Calculated properties

P4/nmm PrOBr(001) on Pn-3m SiC2N4(100) by r²SCAN+rVV10 with HSE06 band edges (remark: 4f levels left out) -> hole barrier from PrOBr into SiC$_2$N$_4$ -0.40 eV, electron barrier from SiC$_2$N$_4$ into PrOBr -0.58 eV
Pcca BiGaO3(001) on Pnma Sb2S3(100) by r²SCAN+rVV10 with HSE06 band edges -> hole barrier from BiGaO$_3$ into Sb$_2$S$_3$ -1.53 eV, electron barrier from Sb$_2$S$_3$ into BiGaO$_3$ -0.37 eV
I-42d AgGaSe2(110) on I-42d CdGeAs2(110), fit 3 by r²SCAN+rVV10 with dielectric-dependent hybrid r²SCAN band edges (remark: this method missed its lab check) -> hole barrier from AgGaSe$_2$ into CdGeAs$_2$ -0.77 eV, electron barrier from CdGeAs$_2$ into AgGaSe$_2$ 0.38 eV
Fd-3m Ge(100) on Pnnm RuAs2(101) by r²SCAN+rVV10 with HSE06 band edges -> hole barrier from Ge into RuAs$_2$ 0.50 eV, electron barrier from RuAs$_2$ into Ge 0.17 eV
BeTe(110) covered by PbZrO$_3$(001) by r²SCAN+rVV10 with HSE06 band edges -> hole barrier from PbZrO$_3$ into BeTe -1.41 eV, electron barrier from BeTe into PbZrO$_3$ -0.26 eV
MgO(100) covered by CaI$_2$(0001) by r²SCAN+rVV10 with HSE06 band edges -> hole barrier from CaI$_2$ into MgO -0.49 eV, electron barrier from MgO into CaI$_2$ -2.91 eV
F-43m AlP(110) on Fd-3m Ge(110) by r²SCAN+rVV10 with dielectric-dependent hybrid r²SCAN band edges -> hole barrier from AlP into Ge -2.02 eV
rhombohedral GeTe(11$\bar{2}$0) covered by Y$_2$O$_3$(110) by r²SCAN+rVV10 with HSE06 band edges -> hole barrier from Y$_2$O$_3$ into GeTe -3.34 eV, electron barrier from GeTe into Y$_2$O$_3$ 1.63 eV
Sc$_2$Te$_3$(001) covered by GdScO$_3$(001) by r²SCAN+rVV10 with HSE06 band edges (remark: 4f levels left out) -> hole barrier from GdScO$_3$ into Sc$_2$Te$_3$ -3.60 eV, electron barrier from Sc$_2$Te$_3$ into GdScO$_3$ 2.36 eV
ZnSnAs$_2$(100) covered by ZnSnP$_2$(100), fit 2 by r²SCAN+rVV10 (remark: not checked against measurements) -> hole barrier from ZnSnP$_2$ into ZnSnAs$_2$ -0.34 eV, electron barrier from ZnSnAs$_2$ into ZnSnP$_2$ 0.67 eV
Ga$_2$Te$_5$(101) covered by KCl(110) by r²SCAN+rVV10 with HSE06 band edges -> hole barrier from KCl into Ga$_2$Te$_5$ -2.78 eV, electron barrier from Ga$_2$Te$_5$ into KCl 2.32 eV
P3m1 CuScS2(11-20) on Imma MgB7(011) by r²SCAN+rVV10 with HSE06 band edges -> hole barrier from CuScS$_2$ into MgB$_7$ -0.16 eV, electron barrier from MgB$_7$ into CuScS$_2$ -0.46 eV
Pnma YF3(010) on F-43m InAs(110) by r²SCAN+rVV10 with HSE06 band edges -> hole barrier from YF$_3$ into InAs -5.89 eV, electron barrier from InAs into YF$_3$ 4.13 eV
P21/c La2SiO5(100) on P2/c GdTaO4(010) by r²SCAN+rVV10 with HSE06 band edges (remark: 4f levels left out) -> hole barrier from La$_2$SiO$_5$ into GdTaO$_4$ 0.35 eV, electron barrier from GdTaO$_4$ into La$_2$SiO$_5$ 0.99 eV
P4mm BaTiO3(100) on F-43m YNiBi(100) by r²SCAN+rVV10 with HSE06 band edges -> hole barrier from BaTiO$_3$ into YNiBi -3.64 eV, electron barrier from YNiBi into BaTiO$_3$ -0.58 eV
Ba$_2$PCl(0001) covered by HfS$_2$(0001) by r²SCAN+rVV10 with HSE06 band edges -> hole barrier from HfS$_2$ into Ba$_2$PCl -0.86 eV, electron barrier from Ba$_2$PCl into HfS$_2$ -0.83 eV
Amm2 BaTiO3(100) on Im-3 IrP3(100) by r²SCAN+rVV10 with HSE06 band edges -> hole barrier from BaTiO$_3$ into IrP$_3$ -2.56 eV, electron barrier from IrP$_3$ into BaTiO$_3$ 0.26 eV
Sr$_3$Sn$_2$O$_7$(100) covered by ZnGa$_2$O$_4$(100) by r²SCAN+rVV10 with HSE06 band edges -> hole barrier from ZnGa$_2$O$_4$ into Sr$_3$Sn$_2$O$_7$ -2.78 eV, electron barrier from Sr$_3$Sn$_2$O$_7$ into ZnGa$_2$O$_4$ -2.49 eV
I-42d AgInS2(101) on I-42d CuGaSe2(101), fit 2 by HSE06 hybrid DFT (remark: not checked against measurements) -> hole barrier from AgInS$_2$ into CuGaSe$_2$ -0.71 eV, electron barrier from CuGaSe$_2$ into AgInS$_2$ -0.63 eV
MnF$_2$(100) covered by tetragonal BaTiO$_3$(110) by r²SCAN+rVV10 with HSE06 band edges -> hole barrier from BaTiO$_3$ into MnF$_2$ -0.50 eV, electron barrier from MnF$_2$ into BaTiO$_3$ -2.03 eV
Y$_2$GeO$_5$(10$\bar{1}$) covered by hexagonal CdS(10$\bar{1}$0) by r²SCAN+rVV10 with HSE06 band edges -> hole barrier from CdS into Y$_2$GeO$_5$ 1.67 eV, electron barrier from Y$_2$GeO$_5$ into CdS -2.00 eV
AlF$_3$(10$\bar{1}$4) covered by Sc$_2$Te$_3$(001) by r²SCAN+rVV10 with HSE06 band edges -> hole barrier from Sc$_2$Te$_3$ into AlF$_3$ 7.85 eV, electron barrier from AlF$_3$ into Sc$_2$Te$_3$ -2.56 eV
As$_2$Te$_3$(001) covered by CaIn$_2$P$_2$(0001) by r²SCAN+rVV10 with HSE06 band edges -> hole barrier from CaIn$_2$P$_2$ into As$_2$Te$_3$ 0.17 eV, electron barrier from As$_2$Te$_3$ into CaIn$_2$P$_2$ 0.65 eV
tetragonal Cu2ZnGeS4(110)/triclinic In4Sn3O12(001) junction by r²SCAN+rVV10 with HSE06 band edges -> hole barrier from Cu$_2$ZnGeS$_4$ into In$_4$Sn$_3$O$_{12}$ 2.31 eV, electron barrier from In$_4$Sn$_3$O$_{12}$ into Cu$_2$ZnGeS$_4$ 1.19 eV
rhombohedral InSe(0001) covered by CuAlSe$_2$(110) by r²SCAN+rVV10 with HSE06 band edges -> hole barrier from CuAlSe$_2$ into InSe -0.46 eV, electron barrier from InSe into CuAlSe$_2$ 0.73 eV
P4mm BaTiO3(110) on Fm-3m CdO(100) by r²SCAN+rVV10 with HSE06 band edges -> hole barrier from BaTiO$_3$ into CdO -1.29 eV, electron barrier from CdO into BaTiO$_3$ 1.11 eV
R-3c Ga2O3(10-11) on Pnma SrCaSi(100) by r²SCAN+rVV10 with HSE06 band edges -> hole barrier from Ga$_2$O$_3$ into SrCaSi -3.83 eV, electron barrier from SrCaSi into Ga$_2$O$_3$ -0.04 eV
Zn$_2$PN$_3$(100) covered by BaCu$_2$O$_2$(100) by r²SCAN+rVV10 with HSE06 band edges -> hole barrier from BaCu$_2$O$_2$ into Zn$_2$PN$_3$ 0.11 eV, electron barrier from Zn$_2$PN$_3$ into BaCu$_2$O$_2$ -1.52 eV
hexagonal Si$_3$N$_4$(11$\bar{2}$0) covered by GaSb(110) by r²SCAN+rVV10 with HSE06 band edges -> hole barrier from GaSb into Si$_3$N$_4$ 3.10 eV, electron barrier from Si$_3$N$_4$ into GaSb -2.07 eV
InN(11$\bar{2}$0) covered by monoclinic Ga$_2$O$_3$(100) by r²SCAN+rVV10 with HSE06 band edges -> hole barrier from Ga$_2$O$_3$ into InN -1.85 eV, electron barrier from InN into Ga$_2$O$_3$ 1.64 eV [experiment: the interface of Ga2O3 with InN: valence band offset 0.55 eV (in size, XPS Kraut method), conduction band offset 3.35 eV (Ga2O3's edge is the higher, InN film on beta-Ga2O3, derived from valence offset with InN gap taken as 0.7 eV, XPS and REELS gap)]
CdZnTe$_2$(112) [zincblende (110)] covered by SiC(110) [F$\bar{4}$3m] by r²SCAN+rVV10 with HSE06 band edges -> hole barrier from SiC into CdZnTe$_2$ -1.10 eV, electron barrier from CdZnTe$_2$ into SiC -0.41 eV
As$_2$Te$_3$(100) covered by LaAsTe(100) by r²SCAN+rVV10 with HSE06 band edges -> hole barrier from LaAsTe into As$_2$Te$_3$ 0.47 eV, electron barrier from As$_2$Te$_3$ into LaAsTe 0.26 eV